First-principles data

Crystal; Symmetry; Case; Functional; Remark; Result
Ga5Al3Sb4As4; Amm2; ε = +3% along [100], all other strain components zero; B1WC; -; computed smallest direct gap 0.712 eV
Hf2NbTe6; P-31m; -; HSE06+D3(BJ); -; formation energy -0.79 eV per atom
ZnN2F2; C2/m; at p = 2 GPa; rVV10; -; volume 13.1 Å³ per atom
W2Co3Cu; R-3m; -; HSE; -; magnetic moment 1.15 μB per atom
CdMnTe2; Pmm2; -; MACE-MPA-0 (machine-learned potential); "not the ground state; without LO-TO splitting"; highest zone-center phonon 177 cm⁻¹
Cs2AuI; P4/mmm; -; r²SCAN; -; lowest optical phonon at the zone centre (negative if imaginary) 36.35 cm⁻¹
Al2AsSb; P3m1; at p = 2 GPa; PET-OMAD-S (machine-learned potential); -; volume 25.1 Å³ per atom
Sr2NiCuAs2; P-6m2; -; GAM; -; formation energy -0.40 eV per atom